First-principles data

orthorhombic TaNb<sub>3</sub>C<sub>2</sub>(010) slab (#31), 10.9 Å thick layer; PBEsol; surface energy γ 3.47 J/m^2
tetragonal Sc<sub>8</sub>InS<sub>4</sub> (#87), point defect V<sub>S</sub><sup>0</sup>, 26 atoms/cell; r²SCAN; average nearest-neighbor outward relaxation at the defect site -0.060 Å; maximum atomic displacement in the host lattice 0.115 Å
trigonal Mg<sub>4</sub>Zn<sub>4</sub>S<sub>5</sub>Se<sub>3</sub> (#156), point defect V<sub>Se</sub><sup>0</sup> (site 3 of 3), 48-atom host supercell, chemical potentials taken from the elemental phases; AM05 (remark: doubtful: it includes the strain energy of another functional's geometry); ΔE<sub>f</sub> 3.45 eV
orthorhombic Rh<sub>2</sub>Si (#62), point defect Ga<sub>Si</sub>, on 1 of 8 sublattice sites; r²SCAN; lattice parameter a 5.415 Å; lattice parameter b 3.941 Å; cell parameter along the c axis 7.423 Å; ⟨d<sub>NN</sub>⟩ (dopant site, 10-fold coordination) 2.617 Å; atomic volume change ΔΩ/Ω<sub>0</sub> 0.447 %
tetragonal InAl<sub>4</sub>PSb<sub>4</sub>(100) slab (#82), 19.2 Å thick layer; PBEsol; calculated energy gap 0.71 eV
tetragonal Cu<sub>15</sub>In<sub>4</sub> (#123); PBEsol; bulk modulus 131 GPa
orthorhombic YTiNO<sub>2</sub> (#24), point defect C<sub>N</sub>, on 1 of 8 sublattice sites; r²SCAN+D3(BJ)-ATM; net spin magnetic moment per cell 1 μ_B; maximum local spin moment 0.403 μ_B
rhombohedral Rh<sub>3</sub>Cu<sub>5</sub> (#166), point defect V<sub>Rh</sub><sup>0</sup>, Rh-rich environment, 32 atoms per supercell; PET-OMAD-S (machine-learned potential); ΔE<sub>f</sub> 1.33 eV
monoclinic scandium dioxide(010) slab (#12), 5.0 Å thick layer; HSE06; E<sub>vac</sub> − E<sub>CBM</sub> 1.48 eV
tetragonal CoAlGe(100) slab (#129), 11.7 Å thick layer; PBEsol; surface energy γ 1.56 J/m^2
NiV2O6 (Amm2), (010) surface, 8.0 Å film; r²SCAN; maximum local spin moment 1.652 μ_B
triclinic Pt<sub>3</sub>Pd<sub>7</sub> (#2); SOGGA11; D(E) averaged from about 0.4 eV below to about 0.4 eV above E<sub>F</sub> 1.674 states/eV per atom
HfZr4C5 (C2/m), neutral Zr vacancy (site 2 of 2), 30-atom cell, from the pure elements; HSE06 (remark: doubtful: it includes the strain energy of another functional's geometry); ΔE<sub>f</sub> 10.90 eV
tetragonal RuRh<sub>6</sub>Pd (#123), point defect V<sub>Rh</sub><sup>0</sup> (next to 2 Pd, 8 Rh and 2 Ru), 32-atom host supercell, chemical potentials taken from the elemental phases; PBEsol; ΔE<sub>f</sub> 2.07 eV
hexagonal Sc<sub>2</sub>InN(10-10) slab (#194), 8.4 Å thick layer; PET-MAD-S 1.6 (machine-learned potential); surface energy γ 1.74 J/m^2
orthorhombic W<sub>2</sub>Ir<sub>5</sub>Pt (#38), point defect Ag<sub>Ir</sub> (site 2 of 3), on 1 of 20 sublattice sites; r²SCAN+SOC; D(E) averaged from about 0.4 eV below to about 0.4 eV above E<sub>F</sub> 0.662 states/eV per atom